Simulation summary

| Compound | Space group | Method | Shear modulus (Hill average) [GPa] | Young's modulus (Hill average) [GPa] | Highest zone-centre vibration of the computed cell [cm⁻¹] | Energy of mixing from Nb4Ru and Ta4Ru in the R-3m structure [meV/atom] | Poisson's ratio (Hill average) | Longitudinal speed of sound in a polycrystal [km/s] |
|---|---|---|---|---|---|---|---|---|
| Ta10Nb2Ru3 | #8 | MACE-MPA-0 (machine-learned potential) | 84.42 | 228.3 | 216.4 | -17.63 | 0.352 | 4.995 |